With r2SCAN meta-GGA, we obtain for CrTi2O4 (Fd-3m) a volume of 11.2 Å³/atom.